[PBEsol on HSE06 geometries] α-aluminum(III) oxide, aluminum-site manganese, charge +1, spin 3/2, about C3 symmetry, nucleus: Al with 6 O at 1.84 to 2.02 Å, 3.57 Å from the atom with the most spin, mean of 3 alike: ²⁷Al quadrupolar coupling constant = 3.00 MHz, spin density integrated over the atom's Voronoi cell = 0.003 electrons
[hybrid DFT (HSE06)] wurtzite AlN in P63mc, Zr on Al's site, charge 0, spin 1/2, about Cs symmetry, nucleus: Al with 4 N at 1.85 to 1.90 Å, 3.2 Å from the atom with the most spin, mean of 2 alike (remark: the sign means little, as η is near 1): ²⁷Al quadrupolar coupling constant = 2.25 MHz, EFG asymmetry parameter η = 0.97
[PBEsol on HSE06 geometries] ordered Hf₀.₅Zr₀.₅O₂ in Pc, defect pair of zirconium-site aluminum and hafnium-site tungsten, polar orthorhombic phase, Hf and Zr in alternate (001) planes, charge 0, spin 1/2, about C1 symmetry, nucleus: Al with 5 O at 1.81 to 2.06 Å, part of the defect, 3.86 Å from the atom with the most spin: ²⁷Al quadrupolar coupling constant = 6.74 MHz, spin density integrated over the atom's Voronoi cell = 0.000 electrons
[r²SCAN on HSE06 geometries] alpha-quartz germanium(IV) oxide in P3₁21, defect pair of germanium-site aluminum and germanium-site silicon, charge +1, spin 1, about C1 symmetry, nucleus: Al with 4 O at 1.68 to 1.84 Å, part of the defect, 1.84 Å from the atom with the most spin: ²⁷Al quadrupolar coupling constant = -15.9 MHz, spin density integrated over the atom's Voronoi cell = -0.022 electrons
[r²SCAN on HSE06 geometries] sinoite (disilicon dinitride oxide), defect pair of silicon-site aluminum and silicon-site aluminum, charge 0, spin 1, about C1 symmetry, nucleus: Al with 1 O at 1.70 Å and 3 N at 1.81 to 1.87 Å, part of the defect, 1.87 Å from the atom with the most spin: ²⁷Al quadrupolar coupling constant = 5.76 MHz, spin density integrated over the atom's Voronoi cell = -0.005 electrons
[r²SCAN on HSE06 geometries] cubic yttrium sesquioxide, yttrium-site aluminum, charge +1, spin 1/2, on the Y site with 6 O at a mean 2.28 Å, about C1 symmetry, nucleus: Al with 4 O at 1.82 to 1.88 Å, part of the defect, 2.89 Å from the atom with the most spin: ²⁷Al quadrupolar coupling constant = 3.32 MHz, spin density integrated over the atom's Voronoi cell = -0.006 electrons
[hybrid DFT (HSE06)] monoclinic hafnium(IV) oxide in P2₁/c, defect pair of hafnium-site aluminum and hafnium-site aluminum, charge -1, spin 1/2, about C1 symmetry, nucleus: Al with 6 O at 1.87 to 2.03 Å, part of the defect, 1.92 Å from the atom with the most spin (remark: this charge is never the stable one): ²⁷Al quadrupolar coupling constant = 3.56 MHz, EFG asymmetry parameter η = 0.26, spin density integrated over the atom's Voronoi cell = -0.007 electrons, s-orbital spin population in the atom's PAW sphere = -0.002 electrons, PAW-sphere p spin population of the atom = -0.004 electrons, d-orbital spin population in the atom's PAW sphere = -0.001 electrons
[r²SCAN on HSE06 geometries] 4H-carborundum, defect pair of silicon-site aluminum and silicon-site magnesium, 4H polytype, charge 0, spin 3/2, on the hexagonal site of Si and the quasi-cubic site of Si, about Cs symmetry, nucleus: Al with 4 C at 1.96 to 1.99 Å, part of the defect, 1.96 Å from the atom with the most spin: ²⁷Al quadrupolar coupling constant = 4.45 MHz, spin density integrated over the atom's Voronoi cell = 0.010 electrons